Calculated properties

## corundum (Al₂O₃), C-La pair (C_Al–La_Al), in its lowest form at each charge
r2SCAN results
remark: its two charges lie on unlike sites or axes; not checked against measurements
transition level above valence band (+1/0): 3.61 eV
pressure coefficient of the transition level's height above the valence band (+1/0): -1 meV/GPa
pressure coefficient of the transition level's depth below the conduction band (+1/0): 50 meV/GPa

## a shorted capacitor of wurtzite Ga0.67Sc0.33N (0001) between Au(111) electrodes, 8 cation planes thick, ordered alloy with zigzag chains of the rarer cation, fcc Au strained to fit the film, abrupt single-domain model
PBEsol with a finer k-mesh on r²SCAN+rVV10 geometries results
remark: the same calculation in HSE06 missed its lab check
electron barrier (interface that the polarization points away from): 1.97 eV
electron barrier (interface that the polarization points toward): 1.47 eV
hole barrier (interface that the polarization points away from): 1.04 eV
hole barrier (interface that the polarization points toward): 1.55 eV

## bare θ-TaN(0001), ending in Ta, O atom (bonded to 3 Ta of the surface) of reacted acetic acid (split into C2H3O (on Ta), O (on Ta) and H (on Ta)), coverage 1.12 per nm²
r²SCAN+rVV10 results
remark: the surface is metastable, as it has a lower form; other products may be lower
shortest bond length O-Ta (to the surface): 2.04 Å
longest bond length O-Ta (to the surface): 2.09 Å
height above the adsorbate-free surface's top heavy atom: 1.2 Å

## wurtzite AlN with substitutional Mg on 18.8% of cations, charge-compensated by N vacancies on 6.25% of the N sublattice, stress-free, one quasi-random Al39Mg9N45 cell, lowest unconstrained path found for polarization reversal in 48 formula units
PBEsol results
remark: not checked against measurements
switching barrier: 68.4 meV per formula unit

## isolated Ta adatom on W(110) with a 0.5 ML (2×1) overlayer of O occupying threefold hollow sites, including any reaction with the surface
r²SCAN+rVV10 results
remark: this method missed its lab check; it reacts with the surface, and a lower structure may well be missing
binding energy against the free atom (positive if bound): 7.06 eV

## H_i in a-In-Si-O (In:Si = 5:1), charge -1, as a hydroxyl whose O is bonded to In at 2.09 Å, In at 2.15 Å, with the next O 2.88 Å from H
r2SCAN results
remark: a learned potential made the glass; this method's wavenumbers just missed their lab check
harmonic O-H stretch wavenumber: 3237 cm-1
O-H bond length: 0.985 Å
Bader charge of H: 0.50 e

## Si2N2O (Cmc21), Cr on Si's site, charge +1, spin 1/2, about C1 symmetry, nucleus: Cr with 1 O at 1.70 Å and 3 N at 1.75 to 1.77 Å, part of the defect and with the most spin
PBEsol on HSE06 geometries results
net spin on the atom (in its Voronoi cell): 0.939 electrons

## single F atom on free-standing monolayer 1H-WSe₂ with two Se vacancies, one per face, as close together as possible
r²SCAN+rVV10 results
remark: r2SCAN+rVV10 missed the one such barrier measured; bonds of the sheet break open
energy relative to the free atom (at the transition state for passing through): -1.93 eV
energy relative to ½ F2 (at the transition state for passing through): -1.08 eV
energy relative to an adatom on the pristine sheet (at the transition state for passing through): -0.40 eV

## gaseous RhO(CH2CHCH2)(CO)2
PW6B95-D3(BJ)//ωB97X-D3(BJ) results
remark: a species has a lower, rearranged form
energy of the triplet relative to the singlet: 32.6 kJ/mol

## diffusion of the Si vacancy along the (112)[1-10] symmetric tilt grain boundary in C11b MoSi2
PBEsol results
remark: not checked against measurements
segregation energy from the same defect in bulk MoSi2 (negative if bound): -1.54 eV

## initially bare Mo(110), then modified (added N: 7.2 per nm²), recoil ejection of N from the surface, kick along the outward normal to the N atom, which has 3 N-Mo bonds to the surface and is outermost, 0.84 nm² cell at 0 K
RPBE on r²SCAN geometries results
remark: the same calculation in r2SCAN missed its lab check on differences between elements' cohesive energies
frozen-atom removal energy (to take neutral N far away with every atom frozen): 6.20 eV

## a Si dangling bond (backed by two Si and one O) near the interface of Al2O3 on Si(001), 0.6 Å into the Si from interface 1, the upper (001) face of Si against Al2O3, total charge 0, reaction: Si-H + NH3 → Si-NH2 + H2
r²SCAN + harmonic transition-state theory results
remark: one path at one site in one model; the bonds that change differ from those named; the products have a lower arrangement; only H's modes are counted, with one too many at the saddle; no tunnelling; not checked against measurements
kinetic isotope effect on the reverse rate, hydrogen over deuterium (at 125 °C): 0.8
kinetic isotope effect on the reverse rate, hydrogen over deuterium (at 400 °C): 1.0

## interstitial H near the Si₃N₄/Al₀.₂₅Ga₀.₇₅N interfaces on both polar faces, 2.0 Å into the Al0.25Ga0.75N from interface 2, the N face, (000-1), of Al0.25Ga0.75N against Si3N4, bonded to 1 N at charge +1, bonded to 3 Al at charge -1
TASK results
remark: one site in one model; shallow levels aren't counted
stable charge with the Fermi level at the VBM of Al0.25Ga0.75N: 1 e
stable charge with the Fermi level at the CBM of Al0.25Ga0.75N: -1 e

## the gas-phase protolysis SiHCl(OCH3)2 + CH3OH → SiH(OCH3)3 + HCl
ωB97M-V//ωB97X-D3(BJ) results
remark: this method missed its lab check on activation energies
activation enthalpy at 298 K (from separated reactants, singlet path): 44.4 kJ/mol

## HfO₂(001) (monoclinic, clean surface), B atom (in BH2; bonded to 2 H, and to O of the surface) of reacted B2H6 (split into BH2 (on Hf and O) and BH4 (on Hf)), coverage 0.95 per nm²
r²SCAN+rVV10 results
remark: the surface is metastable, as it has a lower form; other products may be lower
shortest bond length B-H: 1.19 Å
longest bond length B-H: 1.23 Å
bond length B-O (to the surface): 1.35 Å
height above the adsorbate-free surface's top heavy atom: 1.3 Å

## β-Si3N4(0001) with 6.0 NH2 and 6.0 NH per nm², band of the free N-H stretch of hydrogen-bonded NH2 bonded to Si (the lower in wavenumber of 2 such; one mode per cell) at the reacting site after the step N-HfCl(NH2)2* + NH3 → N-Hf(NH2)3* + HCl (earlier: HfCl4 binds at N-H and loses Cl as HCl, then NH3 replaces the grafted group's Cl with NH2, releasing HCl (twice)), 1.5 nm² cell
r²SCAN+rVV10 results
remark: such values missed their lab check in r2SCAN+rVV10; the product may have lower forms; rough for a hydrogen-bonded group
anharmonic wavenumber (Morse estimate): 3363 cm-1